- InMgF3 [Pm-3m, cubic]: vdW-DF-cx V/N 13.8 Å³ per atom